First-principles data

When CaPd2Sn (R-3m) (uniaxial strain ε = +1.5% along [1-100]) is calculated with HSE06 (remark: without LO-TO splitting), the highest phonon wavenumber at q = 0 (without LO–TO splitting) is 217 cm⁻¹.

When Mg3ZnO4 (Pmm2) (P = 12 GPa) is calculated with GGA-PBEsol (remark: without LO-TO splitting), the highest phonon wavenumber at q = 0 (without LO–TO splitting) is 611 cm⁻¹.